{"compound": "Sr2VN3", "space_group": "C2/c", "system": "tin dopant on a vanadium site (Sn(V)), 1 in 4", "method": "HSE06", "remark": "doubtful: it includes the strain energy of another functional's geometry", "substitution energy [eV]": 6.5}
{"compound": "Ir8In", "space_group": "I4/mmm", "system": "Cu substituting for Ir (next to 2 In and 10 Ir), 1 in 24", "method": "MACE-MPA-0 (machine-learned potential)", "substitution energy [eV]": 0.0}
{"compound": "Ga3NPAs", "space_group": "Cm", "system": "S substituting for As (site 1 of 2), 1 in 6", "method": "LDA", "remark": "doubtful: it includes the strain energy of another functional's geometry", "substitution energy [eV]": -0.6}
{"compound": "NiSiP2", "space_group": "P3m1", "system": "Sb substituting for Si, 1 in 9", "method": "PET-OMAD-S (machine-learned potential)", "substitution energy [eV]": 1.3}
{"compound": "ordered Ge2.5Si4.5C", "space_group": "Pm", "system": "indium dopant on a silicon site (In(Si)) (site 4 of 9), 1 in 18", "method": "PET-OMAD-S (machine-learned potential)", "substitution energy [eV]": 1.4}
{"compound": "T′-lanthanum cuprate", "space_group": "I4/mmm", "system": "scandium dopant on a copper site (Sc(Cu)), 1 in 5", "method": "r2SCAN", "substitution energy [eV]": -5.6}
{"compound": "β-lithium iron phosphate", "system": "chromium dopant on an iron site (Cr(Fe)), 1 in 4", "method": "r2SCAN+rVV10", "remark": "doubtful: the reference from which the result counts may be unsound", "substitution energy [eV]": -0.9}
{"compound": "Ti5CuSb3", "space_group": "P63/mcm", "system": "Pb substituting for Sb, 1 in 12", "method": "HSE06", "substitution energy [eV]": 1.3}
{"compound": "La6In2CO", "space_group": "Fm-3m", "system": "chlorine dopant on a carbon site (Cl(C)), 1 in 4", "method": "r2SCAN", "remark": "doubtful", "substitution energy [eV]": -2.0}
{"compound": "lead dioxide", "space_group": "Pnma", "system": "palladium dopant on a lead site (Pd(Pb)), 1 in 8", "method": "r2SCAN", "substitution energy [eV]": 1.9}
{"compound": "AuCuIn", "space_group": "I4mm", "system": "nickel dopant on a copper site (Ni(Cu)), 1 in 9", "method": "PBEsol", "substitution energy [eV]": 0.0}
{"compound": "IrNiGe2Si2", "space_group": "R-3m", "system": "Bi substituting for Ge, 1 in 8", "method": "BLYP", "remark": "doubtful: it includes the strain energy of another functional's geometry", "substitution energy [eV]": 1.4}